Calculated properties

scheelite-type barium molybdate(VI), Mo-site P (P_Mo), 1 out of 4 by TASK -> computed widest gap near the Fermi level 4.146 eV, computed gap between filled and empty levels 0.146 eV; vs experiment: undoped BaMoO4 (scheelite, I41/a): optical gap 4.47 eV (powder, ball-milled 30 min at 850 rpm, crystallite size 27 nm, UV-Vis absorption)